DFT results

an isolated slab with 5 metal-atom layers built from bulk P42/nmc HfO2 in the (001) orientation (indexed on a 3.6 × 3.6 × 5.2 Å cell, bare) was studied in r2SCAN+rVV10 (remark: not checked against measurements; it may have no barrier to the lower form; only metastable), where its surface energy (mean of both faces) equals 1.76 J/m2, its energy relative to the bulk monoclinic (P21/c) phase equals 688.0 meV per cation, its energy above the lowest structure found for this film equals 42 meV per cation and its magnitude of the difference between its faces' vacuum levels equals 0.01 eV. an unsupported 8-cation-layer Hf0.5Zr0.5O2 (011) slab cleaved from the monoclinic P21/c phase (Hf and Zr in alternate planes, with 1 × (O replaced by NH) on each face per 38 Å² cell) was studied in one-shot HSE06 on r2SCAN+rVV10 orbitals and geometries (remark: not checked against measurements), where its surface energy (mean of both faces, relative to the crystal and free NH3 and H2O at 0 K) equals 1.96 J/m2, its energy relative to the bulk monoclinic (P21/c) phase and free NH3 and H2O at 0 K equals 575.4 meV per cation and its energy change from the bare film (per O replaced by NH, taking up NH3 and giving off H2O, negative if favorable) equals 0.974 eV. Within PBEsol on r2SCAN+rVV10 geometries, an isolated slab with 8 metal-atom layers built from bulk P42/nmc ZrO2 in the (112) orientation (indexed on a 3.6 × 3.6 × 5.2 Å cell, with 3 × (O replaced by NH) on each face per 37 Å² cell) (remark: not checked against measurements) is found to have a surface energy (mean of both faces, relative to the crystal and free NH3 and H2O at 0 K) of 2.62 J/m2, an energy relative to the bulk monoclinic (P21/c) phase and free NH3 and H2O at 0 K of 835.0 meV per cation, an energy of the crystal that it was cut from relative to the bulk monoclinic (P21/c) phase of 78.7 meV per cation and an energy change from the bare film (per O replaced by NH, taking up NH3 and giving off H2O, negative if favorable) of 0.793 eV.